Calculated properties

* thallium erbium vanadium oxide (Tl₃ErV₂O₈) (space group #164): HSE06 hybrid DFT magnetic moment per atom 0.2 μB per atom
* intermetallic Ru₂Co₃Ni (space group #6): r2SCAN meta-GGA magnetic moment per atom 1.1 μB per atom
* Co2FeGa (space group Fm-3m): r2SCAN+SOC magnetic moment per atom 1.3 μB per atom [experimental value: saturation moment per atom 1.29 μB]
* intermetallic Nb₂VPt (space group #131), spins alternating (110) planes: r2SCAN meta-GGA magnetic moment per atom 0.0 μB per atom
* intermetallic PtRhCo₈ (space group #83), +3% biaxial strain in the (001) plane, other dimensions held: r2SCAN meta-GGA magnetic moment per atom 1.7 μB per atom
* CrC (space group I41/amd), on the lattice of CrB: r2SCAN meta-GGA (remark: doubtful: a control may not isolate what it is meant to, or may not be quite as described) magnetic moment per atom 0.9 μB per atom
* rubidium cobalt oxide (RbCo₃O₆) (space group #12), +1% biaxial strain in the (010) plane: BEEF-vdW magnetic moment per atom 0.2 μB per atom
* Ru6Cd5P (space group Immm), at 5 GPa: HSE06 hybrid DFT magnetic moment per atom 0.4 μB per atom
* intermetallic Ti₂Pd₅Cu (space group #139), on the lattice of Mn2Pd5Cu: r2SCAN meta-GGA magnetic moment per atom 0.1 μB per atom
* Rb4MoS4 (space group P-43m), +1.2% shear strain between [110] and [001]: WC magnetic moment per atom 0.2 μB per atom
* CrZrNbN3 (space group I4mm): r2SCAN meta-GGA magnetic moment per atom 0.5 μB per atom
* intermetallic Co₃Ag₃Cu (space group #8): HISS magnetic moment per atom 0.9 μB per atom
* scandium iron boride (ScFe₃B₂) (space group #191): WC magnetic moment per atom 0.5 μB per atom
* cobalt gold silicide (Co₂Au₅Si) (space group #55): DFT-LDA magnetic moment per atom 0.2 μB per atom
* OsS₂I₁₂ (space group #12): DFT-LDA magnetic moment per atom 0.1 μB per atom
* intermetallic V₈Ru₃Pd (space group #123): r2SCAN meta-GGA magnetic moment per atom 0.2 μB per atom
* MnBr₂Cl (space group #40): LDA+U magnetic moment per atom 1.0 μB per atom
* MnRu2As (space group P4/mmm), spins parallel: rVV10 magnetic moment per atom 0.9 μB per atom
* cubic perovskite lanthanum ferrite: r2SCAN meta-GGA magnetic moment per atom 0.9 μB per atom [experimental value: LaFeO3 (orthorhombic perovskite, Pnma): saturation moment per atom 0.0088 μB (single crystal, in a saturating field, weak ferromagnetic moment of canted antiferromagnet)]
* iron nickel cobalt nitride (FeNi₂Co₉N₃) (space group #164): revTPSS magnetic moment per atom 1.2 μB per atom
* Na₂SrMnP₂O₈ (space group #164), on the lattice of Na2BaMnP2O8: DFT (PBEsol) magnetic moment per atom 0.4 μB per atom
* manganese aluminum (space group #123): DFT (PBEsol) magnetic moment per atom 1.1 μB per atom
* ZrMnO4 (space group P21/c), at 6 GPa: AK13 magnetic moment per atom 0.0 μB per atom
* intermetallic FeNiSn (space group #216): PBEsol+SOC magnetic moment per atom 1.1 μB per atom
* intermetallic FeCoPt₅ (space group #160), +0.5% uniaxial strain along [0001]: r2SCAN meta-GGA magnetic moment per atom 1.0 μB per atom
* cesium rubidium rhenium oxide (CsRbReO₄) (space group #82): DFT-LDA magnetic moment per atom 0.1 μB per atom
* intermetallic TiMoCo (space group #156), on the lattice of WMoCo: DFT-LDA magnetic moment per atom 0.2 μB per atom
* intermetallic VAu₃ (space group #139): HSE06 hybrid DFT (remark: not the ground state) magnetic moment per atom 0.7 μB per atom
* Hf₂VS₂Se₄ (space group #8), +2% biaxial strain in the (001) plane, other dimensions held: HSE06+D3(BJ) magnetic moment per atom 0.1 μB per atom
* CoGa₂SSe₃ (space group #1): mBJ (remark: not the ground state) magnetic moment per atom 0.4 μB per atom
* VSn₂S₅Se (space group #156): HSEsol magnetic moment per atom 0.1 μB per atom
* scandium iron oxide (ScFeO₃) (space group #167): SCAN+rVV10 magnetic moment per atom 1.0 μB per atom